Computed values

Q: What does LAK on r2SCAN geometries give for an O atom (bonded to 4 Ga at 1.96 to 2.11 Å) in Ga₂O₃ with an amorphous structure (defect-free, quenched sample 7) (remark: such values missed their lab check; a learned potential made the glass)?
A: The C_Q(¹⁷O) is -1.17 MHz.

Task: estimate the r2SCAN with semicore states result for an O atom (bonded to 2 Ga and 1 Zn at 1.84 to 2.13 Å) in amorphous phase of InGaZnO₄ (3 K/ps quench) (defect-free, quenched sample 6) (remark: such values missed their lab check; a learned potential made the glass; the sign means little, as η is near 1).
Answer: C_Q(¹⁷O) -5.34 MHz

Q: What does LAK on r2SCAN geometries give for an O atom (bonded to 3 In; 2.44 Å from the defect) at interstitial H (charge -1; as a hydroxyl; nearest metals In at 2.6 Å, In at 2.6 Å, In at 2.8 Å, In at 2.9 Å and In at 3.3 Å) in amorphous InGaO_x (In/Ga = 2/1) (remark: such values missed their lab check; a learned potential made the glass; metals trap two of the electrons, and in HSE06 such forms are almost never as stable as charge +1)?
A: The C_Q(¹⁷O) is 3.76 MHz.

Task: estimate the HSE06 on r2SCAN geometries result for an O atom (bonded to 4 Zn; 3.13 Å from the defect) at an O vacancy with one H 4.1 Å away (charge -1; as H on metal; the missing O was bonded to 1 In and 3 Zn; the metals nearest to the vacant site are In at 1.4 Å, Zn at 1.8 Å, Zn at 2.1 Å, Zn at 2.7 Å and Zn at 3.3 Å) in amorphous In-Zn oxide (In:Zn = 1:3) (remark: such values missed their lab check; a learned potential made the glass; it may ionize in a larger cell; metals trap two of the electrons, and in HSE06 such forms are almost never as stable as charge +1).
Answer: C_Q(¹⁷O) -2.25 MHz

Task: estimate the LAK on r2SCAN geometries result for an O atom (bonded to 3 Ga; 3.41 Å from the defect) at interstitial H (charge -1; as H on metal; nearest metals Zn at 1.6 Å, Zn at 1.7 Å, Zn at 2.8 Å, Ga at 3.0 Å and Zn at 3.1 Å) in amorphous GaZnO_x (Ga/Zn = 2/1) (remark: such values missed their lab check; a learned potential made the glass; usually not the lowest form at this charge).
Answer: C_Q(¹⁷O) 4.89 MHz

Q: What does LAK on r2SCAN geometries give for an O atom (bonded to 1 In and 2 Zn; 2.85 Å from the defect) at an O vacancy (charge 0; the missing O was bonded to 4 Zn; nearest metals Zn at 1.6 Å, Zn at 1.8 Å, Zn at 1.9 Å, Zn at 2.6 Å and Ga at 3.5 Å) in amorphous InGaZnO_x (In/Ga/Zn molar ratio 1/3/6) (remark: such values missed their lab check; a learned potential made the glass)?
A: The C_Q(¹⁷O) is 4.33 MHz.

Q: What does LAK on r2SCAN geometries give for an O atom (bonded to 1 In and 3 Ga; to 1 In and 2 Ga without the defect; 3.54 Å from the defect) at an O vacancy holding two H (charge +2; as one H on metal and a hydroxyl; the missing O was bonded to 1 Ga and 3 Zn; nearest metals Zn at 1.8 Å, Zn at 1.9 Å, Ga at 2.2 Å, Zn at 2.9 Å and Ga at 3.3 Å) in amorphous In-Ga-Zn oxide (In:Ga:Zn = 1:3:2) (remark: such values missed their lab check; a learned potential made the glass)?
A: The C_Q(¹⁷O) is 1.71 MHz.

Task: estimate the r2SCAN meta-GGA result for an O atom (bonded to 1 In and 2 Ga; 3.84 Å from the defect) (the lower in coupling of 2 such) at an O vacancy with one H 2.4 Å away (charge -1; as H on metal; the missing O was bonded to 1 In and 2 Ga; the metals nearest to the vacant site are Ga at 1.3 Å, In at 1.9 Å, Ga at 2.2 Å, Ga at 3.6 Å and In at 3.6 Å) in amorphous InGaO_x (In/Ga = 1/1) (remark: such values missed their lab check; a learned potential made the glass; metals trap two of the electrons, and in HSE06 such forms are almost never as stable as charge +1).
Answer: C_Q(¹⁷O) 4.79 MHz and EFG asymmetry parameter η 0.80

Q: What does r2SCAN meta-GGA give for an O atom (bonded to 3 In and 1 Ga; 3.49 Å from the defect) at an O vacancy (charge 0; the missing O was bonded to 4 In; nearest metals In at 1.5 Å, In at 2.2 Å, In at 2.2 Å, In at 2.5 Å and In at 3.7 Å) in amorphous InGaO_x (In/Ga = 3/1) (remark: such values missed their lab check; a learned potential made the glass; the sign means little, as η is near 1)?
A: The C_Q(¹⁷O) is 1.67 MHz and the EFG asymmetry parameter η is 0.96.

Q: What does LAK on r2SCAN geometries give for an O atom (bonded to 2 In and 2 Ga; 3.37 Å from the defect) at an O vacancy with one H 3.2 Å away (charge -1; as H on metal; the missing O was bonded to 3 Ga; the metals nearest to the vacant site are Ga at 1.6 Å, In at 1.8 Å, Ga at 2.1 Å, Ga at 3.1 Å and Ga at 3.4 Å) in amorphous In-Ga oxide (In:Ga = 1:5) (remark: such values missed their lab check; a learned potential made the glass; metals trap two of the electrons, and in HSE06 such forms are almost never as stable as charge +1)?
A: The C_Q(¹⁷O) is 1.71 MHz.

Task: estimate the LAK on r2SCAN geometries result for an O atom (bonded to 4 Zn; 3.45 Å from the defect) at interstitial H (charge -1; as H on metal; nearest metals Ga at 1.6 Å, Zn at 2.9 Å, Zn at 3.1 Å, Ga at 3.2 Å and Zn at 3.4 Å) in amorphous GaZnO_x (Ga/Zn = 1/2) (remark: such values missed their lab check; a learned potential made the glass; usually not the lowest form at this charge).
Answer: C_Q(¹⁷O) -1.40 MHz

Q: What does r2SCAN meta-GGA give for an O atom (bonded to 3 In; 3.40 Å from the defect) at an O vacancy with one H 3.3 Å away (charge -1; as H on metal; the missing O was bonded to 3 In; the metals nearest to the vacant site are In at 1.4 Å, In at 1.9 Å, In at 2.3 Å, In at 3.1 Å and In at 3.8 Å) in In₂O₃ with an amorphous structure (remark: such values missed their lab check; a learned potential made the glass; metals trap two of the electrons, and in HSE06 such forms are almost never as stable as charge +1)?
A: The C_Q(¹⁷O) is 5.53 MHz and the EFG asymmetry parameter η is 0.29.

Q: What does LAK on r2SCAN geometries give for an O atom (bonded to 2 In and 1 Zn at 1.98 to 2.14 Å) in amorphous InGaZnO_x (In/Ga/Zn molar ratio 2/1/2) (defect-free, quenched sample 6) (remark: such values missed their lab check; a learned potential made the glass)?
A: The C_Q(¹⁷O) is 4.44 MHz.

Q: What does HSE06 on r2SCAN geometries give for an O atom (of a hydroxyl; neighbours Zn at 2.06 Å (which has 4 O), In at 2.08 Å (5 O), Zn at 2.26 Å (5 O); H at 1.039 Å; 1.04 Å from the defect) at an O vacancy holding two H (charge +2; as one H on metal and a hydroxyl; the missing O was bonded to 3 In and 1 Zn; nearest metals In at 2.0 Å, Zn at 2.3 Å, In at 2.4 Å, In at 2.8 Å and Zn at 2.8 Å) in amorphous InGaZnO_x (In/Ga/Zn molar ratio 2/1/3) (remark: such values missed their lab check; a learned potential made the glass)?
A: The C_Q(¹⁷O) is 3.76 MHz and the EFG asymmetry parameter η is 0.26.

Task: estimate the HSE06 on r2SCAN geometries result for an O atom (bonded to 3 In and 1 Ga; 3.08 Å from the defect) at an O vacancy (charge 0; the missing O was bonded to 3 In and 1 Zn; nearest metals In at 2.0 Å, In at 2.1 Å, Zn at 2.5 Å, In at 2.7 Å and Zn at 2.9 Å) in amorphous InGaZnO_x (In/Ga/Zn molar ratio 3/1/1) (remark: such values missed their lab check; a learned potential made the glass; it may ionize in a larger cell).
Answer: C_Q(¹⁷O) -1.44 MHz

Q: What does HSE06 on r2SCAN geometries give for an O atom (bonded to 2 In and 2 Ga; to 1 In and 2 Ga without the defect; 3.57 Å from the defect) at an O vacancy with one H 3.6 Å away (charge -1; as H on metal; the missing O was bonded to 1 In and 2 Ga; the metals nearest to the vacant site are In at 1.5 Å, Ga at 1.7 Å, In at 2.5 Å, Ga at 3.0 Å and Ga at 3.3 Å) in amorphous InGaO_x (In/Ga = 1/2) (remark: such values missed their lab check; a learned potential made the glass; metals trap two of the electrons, and in HSE06 such forms are almost never as stable as charge +1)?
A: The C_Q(¹⁷O) is 2.50 MHz.